{"formula": "splitting of the germanium–oxygen bond of Ge(OH)3-OSiH3, a cluster mimicking the oxide formed from SiGe, by a water molecule in aqueous solution", "case": "4 further explicit waters, in pure water, associative path", "xc": "ωB97M-V/SMD//B3LYP-D4", "remark": "this method missed its lab check; in ωB97M-V/SMD it lies below a neighboring minimum, so is no barrier from that side", "Gibbs energy of the first transition state relative to the separated reactants (Ge-O forms, 25 °C) [kJ/mol]": 29.9, "Gibbs energy of the second transition state relative to the separated reactants (2 H transfers, 25 °C) [kJ/mol]": 52.8, "Gibbs energy of the third transition state relative to the separated reactants (H transfer, 25 °C) [kJ/mol]": 50.0, "Gibbs energy of the fourth transition state relative to the separated reactants (Ge-O breaks, 25 °C) [kJ/mol]": 38.3}
{"formula": "Ge0.875Sn0.125(001) 2×1 surface with spectator H adatoms away from the reaction site, its in-plane lattice fixed to that of Ge (−1.9% strain)", "case": "reaction SiH2Cl2(g) → SiH2Cl* + Cl* (dissociative adsorption) at the two atoms of one dimer (bare Ge and bare Ge), 2.56 nm² cell", "xc": "transition-state theory on rev-vdW-DF2//r2SCAN+rVV10", "remark": "r2SCAN+rVV10 missed its lab check on barriers; one random arrangement of the alloy", "log10 of the rate of crossing the barrier in s⁻¹ (from the gas at 1 Torr, per free site, 300 °C)": -0.8, "log10 of the rate of crossing the barrier in s⁻¹ (from the gas at 1 Torr, per free site, 400 °C)": -0.5, "log10 of the rate of crossing the barrier in s⁻¹ (from the gas at 1 Torr, per free site, 500 °C)": -0.2, "log10 of the rate constant of crossing the barrier in s⁻¹ (from the adsorbed state, 300 °C)": 6.8, "log10 of the rate constant of crossing the barrier in s⁻¹ (from the adsorbed state, 400 °C)": 7.5, "log10 of the rate constant of crossing the barrier in s⁻¹ (from the adsorbed state, 500 °C)": 8.0}
{"formula": "cubic Y2O3", "sg": "Ia-3", "case": "N on O's site, charge +4, C1 symmetry, atom: the defect's N, with 2 O and 4 Y as neighbours", "xc": "DFT-r2SCAN", "on-site force constant (stiffest axis, with all other atoms held) [eV/Å²]": 38.8, "on-site force constant (middle axis, with all other atoms held) [eV/Å²]": 27.1, "on-site force constant (softest axis, with all other atoms held) [eV/Å²]": 2.17}
{"formula": "gallium zinc oxide (amorphous, 1 Ga per 5 Zn)", "case": "O atom (bonded to 1 Ga and 3 Zn; 3.96 Å from the defect) at interstitial H (charge -1; as a hydroxyl; nearest metals Zn at 2.5 Å, Zn at 2.5 Å, Zn at 3.3 Å, Zn at 3.4 Å and Zn at 3.6 Å)", "xc": "LAK on r2SCAN geometries", "remark": "such values missed their lab check; a learned potential made the glass; it may ionize in a larger cell; metals trap two of the electrons, and in HSE06 such forms are almost never as stable as charge +1", "quadrupole coupling C_Q of ¹⁷O [MHz]": 2.70}
{"formula": "tetragonal molybdenum disilicide (MoSi2)", "sg": "I4/mmm", "case": "interstitial fluorine atom (F_{i}), another low site, F next to 1 Si and 2 Mo, 1.07 Å from the nearest ideal Si site", "xc": "PBEsol on rescaled r2SCAN geometries", "remark": "not checked against measurements", "relative energy (above r2SCAN's most stable site, which has F next to 1 Si and 1 Mo; without zero-point energy) [eV]": 0.02}
{"formula": "NH-terminated TiN(111) (1 ML of NH on the sites of the next N layer)", "case": "O atom (bonded to Ti of the surface) of adsorbed atomic O, coverage 1.08 per nm²", "xc": "PBEsol ΔSCF on r2SCAN+rVV10 geometries", "remark": "not checked against measurements; an idealized termination; a bond of the surface opens", "core-level O 1s binding-energy shift (relative to O bonded to 2 H in gaseous H2O, after adding the adsorbate-free surface's work function) [eV]": -8.19}
{"formula": "amorphous TiSi2O6 network", "case": "reaction Ti-O + NH3 → Ti-NH2 + H-O of one molecule with one Ti-O bond, at the bond with the lowest transition state found", "xc": "rev-vdW-DF2 on r2SCAN+rVV10 geometries", "remark": "barely checked against measurements; a learned potential made the glass; probably about 0.2 eV too low, to judge by coupled cluster on molecules; the search is unsure in glasses with a metal; a higher saddle may lie on the way", "activation barrier (from the molecule's lowest state beside the bond) [eV]": 0.96}
{"formula": "F-43m GaSb containing 5.5×10²⁰ cm⁻³ of C_Sb defects (3.12% of Sb sites)", "case": "periodic array of neutral dopants, at the undoped r2SCAN+rVV10 lattice, no spin-orbit coupling", "xc": "TASK on r2SCAN geometries", "remark": "the same calculation in HSE06 missed its lab check", "calculated change in the band gap (undoped host with as many holes in jellium) [eV]": 0.001, "rise of the absorption edge (undoped host with as many holes in jellium) [eV]": 0.505, "optical effective mass (undoped host with as many holes in jellium) [m_e]": 0.307, "unscreened plasma energy (undoped host with as many holes in jellium) [eV]": 1.57}
{"formula": "amorphous Ru36Si24O40", "case": "melt-quenched", "xc": "DFT-PBEsol", "remark": "its elements have begun to separate, so it may depend on the cell's size; a learned potential made the glass", "shortest distance from Si to the nearest Si [Å]": 2.33, "shortest distance from Si to the nearest Ru [Å]": 2.26, "shortest distance from Si to the nearest O [Å]": 1.59, "shortest distance from Ru to the nearest Ru [Å]": 2.25, "shortest distance from Ru to the nearest O [Å]": 1.85, "shortest distance from O to the nearest O [Å]": 2.37}
{"formula": "amorphous In-Ga-Zn-O (In:Ga:Zn = 4:1:1)", "case": "O vacancy (charge +1; the missing O was bonded to 2 In, 1 Ga and 1 Zn; nearest metals Zn at 1.9 Å, Ga at 2.0 Å, In at 2.5 Å, In at 2.7 Å and Ga at 3.2 Å)", "xc": "DFT-r2SCAN", "remark": "not checked against measurements; a learned potential made the glass; the structure isn't a minimum in HSE06; this form is never the stable one in HSE06", "standard deviation of the whole ESR pattern from In, Ga and H hyperfine splittings [mT]": 46.1, "standard deviation of the whole ESR pattern from In, Ga and H hyperfine splittings (without the nucleus that adds most) [mT]": 7.7, "participation ratio of the spin (as a share of a cell of about 170 atoms)": 0.048}
{"formula": "Hf(CH3O)(CH3)* → Hf(CH3)* + CH3O* on Hf/N-terminated HfN(100)", "xc": "rev-vdW-DF2", "remark": "this method missed its lab check", "activation barrier from the adsorbed reactant [eV]": 1.66}
{"formula": "the gas-phase abstraction Ru(cymene)(chd) + CH3 → Ru(cyclo[C(CH(CH2)(CH3))CHCHC(CH3)CHCH])(chd) + CH4", "case": "chd: 1,3-cyclohexadiene, cymene: p-cymene", "xc": "PBE0-D3(BJ)//ωB97X-D3(BJ)", "remark": "the same calculation in ωB97M-V missed its lab check on activation energies", "activation enthalpy at 298 K (from separated reactants, doublet path) [kJ/mol]": 39.1}
{"formula": "OH/H-terminated Ge(100)-(2×1) (one of each per dimer, all OH on the same side of the dimer row)", "case": "adsorbed product of the step O-H* + SiH2Cl2 → O-SiH2Cl* + HCl, coverage 0.78 per nm²", "xc": "r2SCAN on r2SCAN+rVV10 geometries", "remark": "the product may have lower forms", "shift of the vacuum level by the adsorbate (relative to the adsorbate-free surface) [eV]": 0.12}
{"formula": "the reaction 3 MoO2Br2(g) + 4 NH3(g) → Mo(s) + 2 MoOBr3(g) + 2 H2(g) + 2 N2(g) + 4 H2O(g)", "xc": "ωB97M(2) with measured sublimation enthalpies", "remark": "the same calculation in ωB97M-V missed its lab check", "reaction enthalpy at 298 K [eV]": 1.88}
{"formula": "Al(C2H5)Cl2* dissociating to Al(C2H5)Cl* + Cl* on Al/Cu-terminated η2-CuAl(001) (b < c < a)", "xc": "RPBE//rev-vdW-DF2", "remark": "this method puts whole depositions too far uphill", "reaction energy (each species adsorbed separately) [eV]": 0.18}
{"formula": "Al-doped polar orthorhombic HfO2 (Pca2₁) with Al on 12.5% of cation sites and charge-compensating vacancies on 3.12% of O sites", "case": "(111) film at 0% biaxial strain, one quasi-random Hf28Al4O62 cell, uniform polarization reversal through the tetragonal structure", "xc": "HSE06 on r2SCAN+rVV10 geometries", "remark": "not checked against measurements; a more distorted form of the stress-free polar phase is lower; the tetragonal structure is distorted; the reversed state isn't stable", "barrier to reach the tetragonal phase [meV per formula unit]": 13.2}